Calculated properties

| compound | symmetry | functional | shear modulus μ [GPa] | E [GPa] | Poisson's ratio | theoretical density [g cm⁻³] | inverse volume compressibility [GPa] | universal anisotropy index A^U |
|---|---|---|---|---|---|---|---|---|
| orthorhombic IrSe₂ (iridium(IV) selenide) | Pnma | DFT-r2SCAN | 63.5 | 161 | 0.27 | 9.78 | 117 | 0.22 |
| orthorhombic SrMgZn₂Ga | Imm2 | DFT-r2SCAN | 24.6 | 63.1 | 0.28 | 4.74 | 48.6 | 0.70 |
| ScCu2Al | Fm-3m | DFT-r2SCAN | 57.0 | 147 | 0.29 | 5.66 | 119 | 0.66 |
| hexagonal ScMgAg | P6̄2m | DFT-r2SCAN | 19.8 | 54.1 | 0.37 | 4.73 | 68.4 | 4.5 |